Simulation summary

compound; case; functional; remark; core-level Hf 4f7/2 binding energy (from the vacuum level of the adsorbate-free surface, calibrated to one measured line) [eV]
hydroxylated monoclinic HfO₂(1̄11) surface (2.3 terminal OH/nm², 2.3 bridging OH/nm²); "surface Hf atom (bonded to 6 O, and to Cl of the adsorbate; 1.6 Å below the adsorbate-free surface's top heavy atom; one of 2 alike) beside intact adsorbed NbCl5, areal coverage of 0.76 per square nanometer"; HSE06 ΔSCF on r2SCAN+rVV10 geometries; "its lab check passed, but had no case like this; its calibration, in a metal, may not carry over; a bond of the surface opens; less sure for a transition metal in a compound"; 21.52